Calculated properties

Compound; Case; Functional; Remark; Overall mean magnitude of the ⁷¹Ga NMR quadrupolar coupling C_Q [MHz]; Mean absolute value of C_Q (eQV_zz/h) for ⁷¹Ga in the 16 GaO4 units [MHz]
amorphous mixed oxide of indium, gallium and zinc in the atomic proportions 1:1:2; 18 Ga atoms, quenched, defect-free, sample ID 8; HSE06 on r²SCAN geometries; "such values missed their lab check; a learned potential made the glass"; 14.3; 14.7